Simulation summary

| crystal | system | theory | remark | q(E_F = E_VBM), Ge [e] | charge state of lowest formation energy at the Ge conduction band minimum [e] |
|---|---|---|---|---|---|
| V_Ge near the Al2O3/Ge(001) interface | 3.3 Å into the Ge from interface 1, the upper (001) face of Ge against Al2O3, at a site bonded to 4 Ge | DFT-r2SCAN | one site in one model; shallow levels aren't counted; includes a wider rearrangement of the stack; the defect moves or rebonds away from this site; its rebonding leaves an atom further out short of a bond; a charge may be bound only by the small cell | 0.00 | -2 |
| interstitial H near the interface of pseudomorphic Ge on Si(001) | 6.8 Å into the Si from interface 1, bonded to 2 Si at charge +1, bonded to 1 Si at charge -1 | HISS | one site in one model; shallow levels aren't counted | 1 | -1 |
| 2 added H at a regular Ge-Ge bond near the nitridated GeO2/Ge(001) interface | 1.1 Å into the Ge from interface 2 | DFT-HSE06 | one site in one model; shallow levels aren't counted; the passivant doesn't stay bonded at the defect; its depth differs with its charge | 2 | 0.00 |
| O interstitial near the Ge(001) interface with HfO2 | 0.5 Å into the Ge from interface 1, the upper (001) face of Ge against HfO2, bonded to 2 Ge at charge +2, bonded to 1 Ge + 1 Hf at charge -2 | DFT-HSE06 | one site in one model; shallow levels aren't counted; includes a wider rearrangement of the stack | 2 | 0.00 |